Calculated properties

Q: What does HSE06 on r²SCAN geometries give for a Zn atom (neighbours O at 1.86, 1.95, 2.00 and 2.18 Å; nearest metal Ga at 2.86 Å; 4.53 Å from the defect) at interstitial H (charge 0; as H on metal; nearest metals Zn at 1.6 Å, In at 2.1 Å, Zn at 3.2 Å, In at 3.5 Å and Ga at 3.6 Å) in amorphous InGaZnO4 of low density (4.75 g/cm³) (remark: a learned potential made the glass; the structure isn't a minimum in HSE06; the isotropic part lacks core polarization; this form is never the stable one in HSE06)?
A: The a_iso(⁶⁷Zn) is -2.8 MHz, the ⁶⁷Zn hyperfine coupling Axx (smallest-magnitude principal value) is -0.9 MHz, the principal ⁶⁷Zn hyperfine coupling constant of intermediate magnitude is -3.3 MHz and the ⁶⁷Zn hyperfine tensor eigenvalue of greatest magnitude is -4.4 MHz.